formula	space group	case	functional	remark	E_surf [J/m²]
ordered Ba0.8Sr0.2Zn (110)	P4/mmm, tetragonal	11.2 Å thick layer	HSE12s	doubtful: it includes the strain energy of another functional's geometry	0.43